When Tl2CuAuSe4 [I-4] is calculated with r2SCAN+rVV10, the Au 5d-band center vs. EF (occupied states) is -3.69 eV, the occupation n_4p per Se atom is 4.5 and the Se 4p-band center vs. EF (occupied states) is -3.54 eV.
When hexagonal Cu9Mn3Tb2P7 [P-6] is calculated with r2SCAN, the P 3p-band center vs. EF (occupied states) is -4.73 eV.
When monoclinic Y6SbP2S3 [C2/m] is calculated with r2SCAN, the P 3p-band center vs. EF (occupied states) is -3.41 eV, the occupation n_3p per S atom is 4.7 and the S 3p-band center vs. EF (occupied states) is -5.18 eV.
When tetragonal AuNi3La2As4 [P-4m2] is calculated with r2SCAN, the Au 5d-band center vs. EF (occupied states) is -5.53 eV, the occupation n_4s per As atom is 1.6, the As 4s-band center vs. EF (occupied states) is -11.73 eV, the occupation n_4p per As atom is 3.7 and the As 4p-band center vs. EF (occupied states) is -4.10 eV.
We ran r2SCAN+rVV10 on tetragonal Bi2ZnLa [P4/nmm] and found that its Bi 6s-band center vs. EF (occupied states) is -11.37 eV, its occupation n_6p per Bi atom is 3.6 and its Bi 6p-band center vs. EF (occupied states) is -3.01 eV.
We ran r2SCAN+rVV10 on RbAm2SbS8 [Cm] and found that its Sb 5s-band center vs. EF (occupied states) is -8.37 eV, its occupation n_5p per Sb atom is 2.4, its occupation n_3p per S atom is 4.4 and its S 3p-band center vs. EF (occupied states) is -2.74 eV.
We ran r2SCAN on trigonal Zr3HfAs4 [P3m1] and found that its As 4p-band center vs. EF (occupied states) is -3.91 eV.
We ran r2SCAN on monoclinic Y4Ge2SeS [P2/m] and found that its Se 4p-band center vs. EF (occupied states) is -4.15 eV, its occupation n_3p per S atom is 4.8 and its S 3p-band center vs. EF (occupied states) is -4.27 eV.
When tetragonal La8Ge5Bi [I-4] is calculated with r2SCAN, the Ge 4p-band center vs. EF (occupied states) is -1.62 eV, the occupation n_6s per Bi atom is 1.5, the Bi 6s-band center vs. EF (occupied states) is -10.97 eV, the occupation n_6p per Bi atom is 3.6 and the Bi 6p-band center vs. EF (occupied states) is -2.53 eV.
When tetragonal SnScY2C [P4/mmm] is calculated with r2SCAN, the Sn 5p-band center vs. EF (occupied states) is -2.59 eV, the occupation n_2p per C atom is 3.4 and the C 2p-band center vs. EF (occupied states) is -2.68 eV.
We ran r2SCAN on rhombohedral SnAgSe2 [R-3m] and found that its Se 4p-band center vs. EF (occupied states) is -3.36 eV.
When orthorhombic Y4C2Sb [Cmcm] is calculated with r2SCAN, the Sb 5p-band center vs. EF (occupied states) is -2.75 eV.
We ran r2SCAN+rVV10 on monoclinic Cd6Eu11Sb12 [C2/m] and found that its Sb 5s-band center vs. EF (occupied states) is -9.53 eV, its occupation n_5p per Sb atom is 3.9 and its Sb 5p-band center vs. EF (occupied states) is -2.59 eV.
When monoclinic Bi4ScLa2Ca [P2/m] is calculated with r2SCAN+rVV10, the Bi 6s-band center vs. EF (occupied states) is -9.97 eV, the occupation n_6p per Bi atom is 4.0 and the Bi 6p-band center vs. EF (occupied states) is -1.41 eV.
We ran r2SCAN+rVV10 on orthorhombic CoCeKSe3 [Cmcm] and found that its Co 3d-band center vs. EF (occupied states) is -2.87 eV, its occupation n_4p per Se atom is 4.7 and its Se 4p-band center vs. EF (occupied states) is -2.79 eV.
When Rb3ScTh2Te6 [C2/m] is calculated with r2SCAN+rVV10, the Th 5f-band center vs. EF (occupied states) is -2.79 eV, the occupation n_5s per Te atom is 1.7, the Te 5s-band center vs. EF (occupied states) is -11.83 eV, the occupation n_5p per Te atom is 4.7 and the Te 5p-band center vs. EF (occupied states) is -3.52 eV.
We ran r2SCAN on monoclinic CrMn2Tl2S6 [C2/m] and found that its Cr 3d-band center vs. EF (occupied states) is -2.73 eV, its occupation n_3p per S atom is 4.7 and its S 3p-band center vs. EF (occupied states) is -3.47 eV.
When K2Mn2US6 [C2/m] is calculated with r2SCAN, the U 5f-band center vs. EF (occupied states) is -1.35 eV, the occupation n_3p per S atom is 4.8 and the S 3p-band center vs. EF (occupied states) is -2.90 eV.
When orthorhombic TlK2As [Pbcm] is calculated with r2SCAN+rVV10, the As 4s-band center vs. EF (occupied states) is -9.13 eV, the occupation n_4p per As atom is 4.2 and the As 4p-band center vs. EF (occupied states) is -0.85 eV.
We ran r2SCAN+rVV10 on orthorhombic TlFr3As [Cmcm] and found that its As 4p-band center vs. EF (occupied states) is -1.34 eV.
We ran r2SCAN+rVV10 on monoclinic PaScLi2Te4 [P2/m] and found that its Te 5s-band center vs. EF (occupied states) is -11.70 eV, its occupation n_5p per Te atom is 4.7 and its Te 5p-band center vs. EF (occupied states) is -3.34 eV.
When monoclinic MnSbTe4 [C2/m] is calculated with r2SCAN+rVV10, the Te 5s-band center vs. EF (occupied states) is -11.17 eV, the occupation n_5p per Te atom is 4.3 and the Te 5p-band center vs. EF (occupied states) is -2.76 eV.
When Na2MnNpTe4 [P2/m] is calculated with r2SCAN+rVV10, the Te 5s-band center vs. EF (occupied states) is -10.61 eV, the occupation n_5p per Te atom is 4.7 and the Te 5p-band center vs. EF (occupied states) is -2.18 eV.
When orthorhombic Ac3SiSe2 [Immm] is calculated with r2SCAN+rVV10, the Se 4p-band center vs. EF (occupied states) is -4.16 eV.